First-principles data

Sc3CuAg2Se6 (No. 162); r²SCAN (remark: doubtful: the cell and its end members may not have kept one structure); ΔH_mix relative to ScCuSe2 (P-3m1) and ScAgSe2 (P-3m1): 18.35 meV/atom
Sc3Cu2AgSe6 (No. 162); HSE (remark: doubtful: it includes the strain energy of another functional's geometry); ΔH_mix relative to ScCuSe2 (P-3m1) and ScAgSe2 (P-3m1): 15.81 meV/atom